Simulation summary

When Zr(C<sub>2</sub>H<sub>5</sub>)Br<sub>3</sub>* → ZrBr<sub>3</sub>* + C<sub>2</sub>H<sub>5</sub>* on aluminum-terminated D0₂₃-phase ZrAl<sub>3</sub>(110) is calculated with rev-vdW-DF2, the r(Zr···C) of the scissile bond in the transition structure is 4.01 Å, the ν‡ (magnitude of the imaginary frequency, fixed slab) is 75 cm-1, the net Bader charge of the adsorbate at the transition state is -1.38 e and the ZPE difference between transition state and initial state is -0.05 eV.